First-principles data

crystal & space group & system & theory & remark & result \\
\hline
amorphous oxide with a metal composition of In:Ga:Zn = 4:1:1 & - & O atom (bonded to 2 In and 1 Ga; 3.76 Å from the defect) at interstitial H (charge +1; as a hydroxyl; nearest metals In at 2.5 Å, In at 2.5 Å, In at 2.8 Å, In at 3.0 Å and In at 3.3 Å) & DFT-r2SCAN & not checked against measurements; a learned potential made the glass; without the cell's charged background, about 0.2 eV higher per unit of positive charge; with the core hole its sign may differ & initial-state contribution to the O 1s binding energy shift from the average over O atoms in the defect-free film -0.11 eV; change in the atom's initial-state O 1s binding energy on introducing the defect 0.07 eV \\
one H trapped in an O vacancy in amorphous SnO2 & - & charge +1, H coordinated by 2 Sn (1.76 Å, 2.08 Å), nearest-neighbour O of H at 2.24 Å & DFT-r2SCAN & a learned potential made the glass; this method's wavenumbers just missed their lab check & wavenumber of the stiffest harmonic H mode 1750 1/cm; q_Bader(H) -0.41 e \\
addition reaction Ir(acac)(g) + CH4(g) → IrH(acac)(CH3)(g) & - & acac: acetylacetonate & transition-state theory with Eckart tunneling on CCSD(T)//ωB97X-D3(BJ) & the same calculation in ωB97M-V missed its lab check on rates; in ωB97M-V at 300 °C it's limited by collisions, so only an upper bound; overstated, as the saddle lies below the reactants; may be far slower at low pressure; its basis overbinds saddles with such heavy atoms, so the barrier is probably too low & decadic logarithm of the reaction rate constant in cm³ per molecule per second at 100 °C in the high-pressure limit -9.2; decadic logarithm of the reaction rate constant in cm³ per molecule per second at 200 °C in the high-pressure limit -9.2; decadic logarithm of the reaction rate constant in cm³ per molecule per second at 300 °C in the high-pressure limit -9.2; decadic logarithm of the reaction rate constant in cm³ per molecule per second at 400 °C in the high-pressure limit -9.1 \\
wurtzite ZnO & P63mc & interstitial Na, charge +1, no free-carrier scattering, averaged over directions & PBEsol (partly with r2SCAN force constants) + T-matrix and Boltzmann transport & the same calculation in r2SCAN missed its lab check on dopants that give free carriers; the defect's scattering is probably a little low & critical defect concentration for a 10% drop in κL at 300 K 2.2e+19 cm⁻³; critical defect concentration for a 50% drop in κL at 300 K 3.1e+20 cm⁻³ \\
Au(111) (clean surface) & - & ordered monolayer of the phosphonic acid C11H26NO3P (R-PO(OH)2 → RPO3H* + ½ H2, R = 11-aminoundecyl) & rev-vdW-DF2 & not checked against measurements; without the herringbone reconstruction; a small difference, which magnifies errors & differential reaction energy per molecule from 3.43 to 3.92 molecules/nm² (negative = favorable) -1.3 eV; differential reaction energy per molecule from 3.92 to 4.58 molecules/nm² (negative = favorable) -1.8 eV \\
bare AlN(10-10) & - & band of the C-H stretch of CH3 bonded to N (the highest in wavenumber of 6 such; one mode per cell) at the reacting site after the step Hf(NMe2)4 → Hf(NMe2)3* + NMe2*, 0.9 nm² cell & HSE06-D3(BJ) & the product may have lower forms & harm. freq. 3240 1/cm \\
gaseous SiI(NMe2)2 & - & name: bis(dimethylamido)iodosilicon & binary-encounter-Bethe (BEB) theory on G0W0 levels//ωB97X-D3(BJ) & not checked against measurements & total electron impact ionisation cross-section at 8 eV 0.104 Å²; total electron impact ionisation cross-section at 10 eV 0.911 Å²; total electron impact ionisation cross-section at 12 eV 2.65 Å²; total electron impact ionisation cross-section at 15 eV 5.73 Å²; total electron impact ionisation cross-section at 20 eV 11.6 Å²; total electron impact ionisation cross-section at 30 eV 19.6 Å² \\
columbium & Im-3m & Rh_Nb at the 1/2⟨111⟩ screw dislocation, Burgers vector b = 1/2⟨111⟩, ξ = ⟨111⟩, linear defect density of 1 per 8.5 Å & DFT-PBEsol & - & shortest interatomic distance to Rh in the bulk crystal 2.80 Å; Lowdin charge of Rh, bulk 0.20 e \\
magnesium monoxide & Fm-3m & lattice O atom given an initial recoil energy, primary knock-on atom with 6 bonds to Mg, directed along [0.63 1 -0.58], 40° from head-on with a bonded neighbor, aimed 0.9 Å wide of the Mg atom 3.5 Å ahead, 184-atom system at 0 K & r2SCAN molecular dynamics & - & max. PKA displacement (E_PKA = 88.7 eV) 7.28 Å \\
wurtzite GaN & P63mc & Sc on Ga's site next to Zn on Ga's site, charge 0, spin 1/2, about Cs symmetry, nucleus: Ga with 4 N at 1.93 to 1.96 Å, 1.95 Å from the atom with the most spin & r2SCAN on HSE06 geometries & the isotropic part lacks core polarization; in a test radical the isotropic part was over 25% off the all-electron value & A_iso(⁶⁹Ga) -73.6 MHz; anisotropic part (A∥ − a_iso)/2 of the ⁶⁹Ga hyperfine interaction 1.46 MHz \\
the reaction O2* → 2 O* on Ir(211) precovered with 1.6 (Cp) per nm² & - & 1.82 nm² cell & RPBE//rev-vdW-DF2 & the clean surface's value is doubtful; the clean surface's cell may differ in width & change in apparent activation energy relative to the clean surface, both measured from the gas phase -0.03 eV \\
gaseous TaF4(OH) & - & name: tetrafluoro(hydroxo)tantalum & G0W0@ωB97X-D3(BJ)//ωB97X-D3(BJ) & not checked against measurements & ionization energy of occupied level 7, counted from the highest, degenerate levels grouped 16.8 eV; ionization energy of occupied level 8, counted from the highest, degenerate levels grouped 17.2 eV; ionization energy of occupied level 9, counted from the highest, degenerate levels grouped 17.7 eV; ionization energy of occupied level 10, counted from the highest, degenerate levels grouped 19.0 eV; ionization energy of occupied level 11, counted from the highest, degenerate levels grouped 32.3 eV; ionization energy of occupied level 12, counted from the highest, degenerate levels grouped 36.0 eV \\
single Pt atom adsorbed at an A-type, square-microfaceted step of Ni(111) & - & - & transition-state theory on RPBE & the same calculation in r2SCAN+rVV10 missed its lab check on barriers; the prefactor is assumed, and may be tenfold off & step-edge exchange rate per path for adatom descent at 25 °C 2.5e+08 s⁻¹; step-edge exchange rate per path for adatom descent at 100 °C 1.4e+09 s⁻¹; step-edge exchange rate per path for adatom descent at 250 °C 1e+10 s⁻¹; step-edge exchange rate per path for adatom descent at 400 °C 3.1e+10 s⁻¹ \\
Cu & Fm-3m & ordered alloy with Ni on 1 of 16 Cu sites, neutral Cu15Ni cell of symmetry Im-3m, in tension along [110], other stresses relaxed & DFT-r2SCAN & - & bond length d of the most stretched Cu–Cu pair at a tensile strain of 8.8% 2.757 Å; bond length d of the most stretched Cu–Cu pair at a tensile strain of 10% 2.788 Å \\
elemental rhodium & Fm-3m & (111) cleavage through a layer of substitutional Ti on Rh sites, Ti coverage 4.0 atoms nm⁻² or 1 per 4 primitive 1×1 cells, no net cell charge, cleavage through a 2.19 Å interlayer gap & r2SCAN+rVV10 on r2SCAN geometries & not checked against measurements; r2SCAN probably overstates the clean faces' magnetism & relaxed work of separation W_sep (both surfaces combined) 5.51 J/m2 \\
Mn at the Σ3(110) twist GB in bcc Mo & - & replacing Mo, 4.75 solute atoms per nm² & LDA + Landauer transport & the same calculation in r2SCAN missed its lab check on pure metals' clean boundaries; the functionals differ widely on the added resistance; what a magnetic solute adds depends strongly on the functional; may not be converged & spin-up specific resistance 1.55 fΩ m²; RA of the spin-down channel alone 1.67 fΩ m² \\
(V_O + H) complex near the interface of a Hf0.5Zr0.5O2/SiO2 stack on a Si(001) substrate & - & 0.1 Å into the amorphous SiO2 from interface 2, the first interface of SiO2 with Hf0.5Zr0.5O2 & HISS & one site in one model; not checked against measurements & passivation reaction energy ΔEr (products minus reactants, H2 molecules as the atom reservoir, EF at mid-gap of Si) -1.07 eV \\
Al2O3 film on the GaN(0001) substrate & - & N atom (bonded to 3 Ga at 1.83 to 1.85 Å; 2.2 Å from the defect's centre; 1.3 Å into the GaN from the interface at the Ga face (0001) of GaN) at a Ga vacancy (charge -3; 3.4 Å into the GaN from the interface at the Ga face (0001) of GaN) in a stack & DFT-HSE06 & one small model of the interface; the glass has partly ordered; includes a wider rearrangement of the stack & IAO partial charge on N in the ground state -0.91 e \\
amorphous ternary oxide containing indium and gallium in a mole ratio of 1 to 1 & - & O atom (neighbours Ga at 1.84 Å (which has 4 O), In at 2.08 Å (5 O), In at 2.14 Å (5 O); 3.66 Å from the defect) at an O vacancy (charge +2; the missing O was bonded to 1 In and 2 Ga; nearest metals Ga at 1.7 Å, Ga at 1.8 Å, In at 2.1 Å, Ga at 2.9 Å and Ga at 3.2 Å), 1 eV broadening, energies calibrated against the measured ZnO peak & r2SCAN with half a core hole & such values missed their lab check; a learned potential made the glass; includes a lasting rearrangement of the glass & onset energy of the oxygen K-edge NEXAFS spectrum at the 0.25 Mb level 531.93 eV; O K-edge absorption centroid position in the 528–548 eV window 538.73 eV; photon energy of the 1st of 3 absorption maxima at the oxygen K edge 533.5 eV; energy of the 2nd of 3 peaks in the O K-edge XANES 536.0 eV; photon energy at the 3rd of 3 O K-edge absorption maxima 539.8 eV \\
Ru on B's site in free-standing monolayer h-BN & - & - & DFT-HSE06 & such values missed their lab check & charge-state transition level (+/0) referenced to the VBM 0.47 eV; ε(+1/0) vs. vacuum -6.10 eV; charge-state transition level (0/-) referenced to the VBM 3.99 eV; ε(0/-1) vs. vacuum -2.58 eV \\
amorphous oxide with a metal composition of In:Ga:Zn = 1:2:1 & - & O atom (bonded to 2 Ga and 1 Zn; 3.50 Å from the defect) at an O vacancy holding one H (charge -1; as H on metal; the missing O was bonded to 1 In, 1 Ga and 1 Zn; nearest metals Zn at 1.7 Å, Ga at 1.9 Å, In at 2.6 Å, Ga at 3.0 Å and Ga at 3.4 Å) & DFT-r2SCAN & not checked against measurements; a learned potential made the glass; it may ionize in a larger cell; metals trap two of the electrons, and in HSE06 such forms are almost never as stable as charge +1; without the cell's charged background, about 0.2 eV higher per unit of positive charge; with the core hole its sign may differ & initial-state contribution to the O 1s binding energy shift from the average over O atoms in the defect-free film -0.18 eV; change in the atom's initial-state O 1s binding energy on introducing the defect -0.33 eV \\
Pca2_1 ZrO2 (101) slab in vacuum (8 cation layers) & - & c is the polar axis, O adatoms bound as peroxide, 1 per 37 Å² on each surface & r2SCAN+rVV10 & not checked against measurements; only metastable; rough & triplet–singlet energy difference (positive when the singlet is lower) 3.4 eV \\
Mo2C & Pbcn & Ti migration by the vacancy mechanism, on Mo's site, paired with a vacancy of Mo, axes a < c < b, rich limits set by the pure elements or spontaneous vacancies, ignoring other compounds & PBEsol on r2SCAN geometries & the same calculation in r2SCAN missed its lab check; diffusion in real samples may be far faster & activation energy of diffusion with equilibrium vacancies, Mo-rich 5.70 eV; activation energy of diffusion with equilibrium vacancies, C-rich 5.40 eV \\
cubic Sc2O3 & Ia-3 & Mg on Sc's site, on the Sc site with 6 O neighbours at a mean 2.12 Å, net spin 1 μB at charge 0 and 0 μB at charge -1, in a metastable form at charge 0 & DFT-HSE06 & the same atoms are lower as another defect; such barriers missed their lab check, and real ones can be far lower & electron capture barrier Eb (classical, CCD, initial charge state q = 0) 2.32 eV \\